DFT results

With vdW-DF-C09, we obtain for orthorhombic Cu3CoNi2P3 [Amm2, orthorhombic] ((010) in-plane biaxial strain of -1.5%) a DOS(EF) of 0.503 states/eV per atom, an elastic strain energy of 3.578 meV/atom and an avg. in-plane stress (+ = tension) of -3.239 GPa.

Calculations on trigonal Pb2GeSn [P3m1, trigonal] (4 GPa) with revTPSS (remark: doubtful) yield a DOS(EF) of 0.209 states/eV per atom and a Fermi velocity averaged over the Fermi surface of 5.299 10⁵ m/s.